Ba3SrPo4 in Pm-3m by DFT-PBEsol -> longitudinal speed of sound in a polycrystal 2.824 km/s, transverse speed of sound in a polycrystal 1.598 km/s, elastic Debye temperature 151.0 K
Hf2Nb2TiC5 in R-3m, no. 166, Zr replacing Hf (ZrHf), with 16.7% zirconium by DFT-r2SCAN -> lattice constant a 3.199 Å, lattice constant c 39.10 Å, mean distance from the doped site to its 6 nearest neighbours 2.308 Å, change in volume per atom 0.334 %
GeSbSe in C2/m, no. 12, two-dimensional crystal, 2-layer slab by PBEsol+D3(BJ) -> calculated smallest direct gap 0.588 eV
Y2Rh3Si in P6_3/mmc, no. 194 by r²SCAN+SOC -> density of states within about 0.4 eV of the Fermi level 0.491 states/eV per atom